Relaxed structures from a DFT study of these cases:
- an O vacancy with added H near the interface of HfO2 on Ge(001)
- an O vacancy near the interface of HfO2 on Ge(001)

They can include metastable forms and reference structures, such as a clean host or a free molecule. Learned potentials proposed many of the starting structures, and made any amorphous part.

A periodic cell (Ge88H4Hf37O86), relaxed in r2SCAN:
215
Lattice="11.3521 0 0 0 11.3521 0 -0.0988 -0.4446 27.7928" pbc="T T T"
Ge 0.239 2.428 0.5
Ge 5.767 7.94 0.541
Ge 11.034 8.721 0.462
Ge 2.572 0.062 0.613
Ge 5.017 3.207 0.63
Ge 3.202 4.979 0.637
Ge 8.051 5.515 0.577
Ge 8.728 11.236 0.723
Ge 9.743 6.993 1.693
Ge 7.002 9.754 1.731
Ge 4.124 1.36 1.935
Ge 1.37 4.062 1.94
Ge 4.107 6.853 1.948
Ge 6.831 4.046 2.037
Ge 1.24 9.865 1.96
Ge 10.011 1.354 2.099
Ge 11.201 5.564 3.156
Ge 8.399 8.374 3.249
Ge 5.577 11.191 3.19
Ge 2.691 8.373 3.264
Ge 2.683 2.637 3.437
Ge 8.4 2.704 3.354
Ge 5.543 5.55 3.457
Ge 11.291 11.205 3.511
Ge 6.983 1.212 4.686
Ge 9.826 4.179 4.7
Ge 1.269 6.928 4.652
Ge 4.157 9.796 4.666
Ge 9.789 9.751 4.748
Ge 4.112 4.084 4.783
Ge 7.003 6.997 4.753
Ge 1.336 1.263 4.896
Ge 5.571 2.649 6.112
Ge 2.683 5.527 6.107
Ge 8.417 5.572 6.149
Ge 11.227 8.323 6.109
Ge 5.561 8.399 6.131
Ge 8.383 11.184 6.128
Ge 11.218 2.732 6.165
Ge 2.782 11.169 6.194
Ge 9.785 1.272 7.534
Ge 6.974 4.104 7.502
Ge 4.116 6.942 7.497
Ge 1.305 9.725 7.523
Ge 4.192 1.263 7.587
Ge 1.31 4.134 7.567
Ge 9.839 6.953 7.591
Ge 6.997 9.791 7.562
Ge 8.378 2.712 8.931
Ge 5.539 5.524 8.905
Ge 2.695 8.298 8.941
Ge 11.232 11.172 8.895
Ge 2.749 2.71 8.959
Ge 11.253 5.525 8.987
Ge 8.429 8.399 8.987
Ge 5.604 11.19 8.979
Ge 1.299 1.236 10.271
Ge 9.827 4.09 10.346
Ge 6.971 6.941 10.306
Ge 4.152 9.712 10.278
Ge 6.999 1.295 10.368
Ge 4.145 4.156 10.404
Ge 1.3 6.921 10.435
Ge 9.873 9.803 10.433
Ge 2.752 11.157 11.605
Ge 11.231 2.608 11.704
Ge 8.431 5.582 11.702
Ge 5.516 8.298 11.729
Ge 8.475 -0.044 11.79
Ge 5.572 2.704 11.77
Ge 2.669 5.491 11.883
Ge 11.295 8.362 11.887
Ge 4.028 1.284 13.047
Ge 6.946 9.865 12.984
Ge 7.158 4.031 13.097
Ge 1.203 4.009 13.21
Ge 1.42 9.85 13.195
Ge 9.908 1.266 13.329
Ge 4.09 6.94 13.275
Ge 9.85 6.912 13.269
Ge 5.449 -0.153 14.341
Ge 2.064 1.997 14.319
Ge 5.829 5.617 14.292
Ge 8.167 8.332 14.401
Ge 9.018 3.227 14.532
Ge 10.747 5.004 14.491
Ge 0.317 0.122 14.65
Ge 3.111 8.769 14.628
O 6.8 7.148 14.661
O 4.356 10.026 15.197
H 6.233 0.592 15.427
O 3.962 2.958 15.849
H 11.234 5.247 15.91
O 2.735 2.178 15.967
O 5.914 5.221 16.02
O 8.067 8.782 16.124
O 8.645 2.997 16.236
O 3.154 5.588 16.195
O 11.249 10.78 16.204
O 2.58 8.479 16.257
O 8.61 5.949 16.699
Hf 6.735 7.099 16.82
O 0.229 7.699 16.899
O 5.11 8.077 17.158
O 2.372 10.767 17.342
Hf 4.274 4.441 17.412
Hf 2.067 6.723 17.396
O 5.982 3.066 17.494
Hf 7.691 4.22 17.546
Hf 4.303 9.889 17.488
O 4.536 0.733 17.557
O 8.458 0.479 17.667
Hf 0.719 9.545 17.719
O 6.304 10.428 17.669
Hf 2.663 1.279 18.044
O 0.489 5.542 18.02
Hf 8.267 9.81 17.984
Hf 6.46 1.194 18.092
O 2.604 3.352 18.125
Hf 10.071 6.847 18.105
O 6.121 5.635 18.349
O 10.089 9.004 18.295
O 7.79 7.78 18.508
O 0.584 1.539 18.618
O 3.358 5.803 18.735
Hf 9.813 1.583 18.768
O 2.095 8.257 18.796
O 10.377 3.571 18.887
O 8.016 2.684 19.022
O 8.547 5.314 19.064
Hf 0.971 3.894 19.161
O 4.193 9.882 19.534
O 1.135 10.338 19.657
O 10.164 -0.121 19.761
O 5.885 0.904 19.964
O 3.008 1.116 19.994
O 4.499 3.703 20.003
Hf 6.973 6.528 19.95
O 10.435 6.841 20.038
O 7.689 10.193 19.954
Hf 9.123 4.025 20.556
O 6.068 8.201 20.59
Hf 2.505 9.122 20.646
Hf 0.743 0.699 20.712
O 1.493 5.185 20.671
Hf 3.527 5.393 20.707
Hf 5.776 10.278 20.782
O 9.982 2.022 20.88
O 1.164 2.717 20.89
Hf 4.546 2.062 21.048
O 3.38 7.332 21.288
Hf 9.164 10.373 21.291
O 7.991 5.575 21.401
O 5.472 5.817 21.456
O 10.575 4.639 21.776
Hf 10.834 6.816 21.959
O 0.852 8.404 21.988
O 9.381 8.52 22.018
O 1.929 10.891 22.035
O 4.138 9.588 22.051
O 8.072 3.182 22.163
O 10.804 -0.149 22.293
O 5.386 0.372 22.377
Hf 5.101 7.754 22.38
O 8.181 0.304 22.472
Hf 1.071 4.003 22.486
O 3.095 4.448 22.53
O 3.243 1.811 22.586
O 5.388 3.196 22.711
O 6.758 9.368 22.732
Hf 6.771 4.636 22.769
Hf 9.518 1.904 22.888
Hf 3.55 -0.063 23.36
O 0.192 2.205 23.357
O 0.827 5.912 23.383
O 6.705 6.814 23.425
Hf 0.598 9.854 23.387
O 9.506 6.472 23.533
Hf 8.292 8.178 23.797
Hf 6.679 -0.177 23.975
Hf 3.789 3.291 24.04
O 4.536 7.556 24.326
O 2.399 9.813 24.276
O 10.335 9.046 24.44
O 9.389 3.398 24.497
O 1.762 3.74 24.594
O 9.367 0.908 24.706
O 7.215 4.717 24.724
O 4.918 10.496 24.722
O 2.946 1.421 24.97
O 6.82 1.589 25.007
O 4.665 4.824 25.008
O 7.968 9.901 24.983
O 0.315 -0.138 25.071
Hf 0.98 1.792 25.18
Hf 9.205 5.389 25.178
Hf 5.946 6.336 25.344
Hf 1.398 5.75 25.363
O 8.037 7.06 25.595
Hf 3.575 8.859 25.61
Hf 9.793 10.555 25.647
O 2.126 7.525 25.793
Hf 8.417 2.285 25.88
O 10.952 5.69 26.075
O 10.92 2.347 26.657
O 5.137 7.841 26.702
O 2.394 4.864 26.906
H 0.251 7.91 26.942
H 5.403 2.35 27.024
O 8.527 4.115 26.994
O 8.543 0.486 27.077
O 3.265 9.987 27.237
O 1.405 0.862 27.608
O 6.576 6.035 27.645
O 9.848 9.676 27.626
